1. Σ9 (771)/(-5-57)[1-10] asymmetric tilt grain boundary in diamond-cubic Ge: PBEsol (remark: not checked against measurements; a lower structure may exist; may not be converged) work of separation 1.83 J/m²
2. Σ25 (534)[11-2] symmetric tilt grain boundary in CsCl-type RhAl: PBEsol (remark: not checked against measurements) work of separation 3.36 J/m²
3. Σ97 (940)[001] symmetric tilt grain boundary in fcc Al: r2SCAN (remark: not checked against measurements) work of separation 1.64 J/m²
4. the fcc Cu(111) / 12 Si atoms per nm² / fcc Cu(111) junction, listed from the bottom up, close-packed rows parallel, the two leads twinned: RPBE (remark: the same calculation in r2SCAN missed its lab check; an idealized interface; the parted faces rebuild; a lower structure may exist) W_sep at the weakest cut 1.69 J/m²
5. (307)[010] symmetrical tilt grain boundary in C11b MoSi₂: r2SCAN (remark: not checked against measurements; the cut leaves faces that lie above the crystal's plain ones) work of separation 3.68 J/m²
6. Σ7 (21-30) twin boundary in WC-type WC: r2SCAN (remark: not checked against measurements) work of separation 5.05 J/m²
7. the (103)[010] symmetric tilt grain boundary in θ-CuAl2: RPBE (remark: not checked against measurements) work of separation 1.70 J/m²
8. fcc rhodium (111) junction containing 12.4 fluorine atoms per square nanometre at the interface, listed from the bottom up, close-packed rows parallel, the two leads twinned: PBEsol (remark: the same calculation in r2SCAN missed its lab check; an idealized interface) W_sep at the weakest cut 1.41 J/m²
9. Σ3 (110) twist grain boundary in rock-salt HfN: PBEsol (remark: not checked against measurements) work of separation 3.38 J/m²
10. Σ27 (115)[1-10] symmetric tilt grain boundary in fcc Ir: r2SCAN (remark: not checked against measurements) work of separation 4.70 J/m²
11. Σ11 (113)[1-10] symmetric tilt grain boundary in rock-salt MgO: PBEsol (remark: not checked against measurements) work of separation 1.60 J/m²
12. the Σ3 (11-1)/(-1-15)[1-10] asymmetric tilt grain boundary in diamond-cubic Si: PBEsol (remark: not checked against measurements; a lower structure may exist) work of separation 2.35 J/m²